[PBEsol+SOC] Al₃As₆Ga₂Sb (P3m1): formation energy from the elements = -0.2 eV atom⁻¹